Computed values

| Crystal | Case | Theory | Length of the new F-Y bond in the product [Å] | Length of the new C-O bond in the product [Å] |
|---|---|---|---|---|
| clean bixbyite Y2O3(111) | ligand transfer O* + COF2 → O-COF* + F*, which hands F to a top Y atom (originally bonded to 5 O), 1.94 nm² cell | r²SCAN+rVV10 | 2.67 | 1.27 |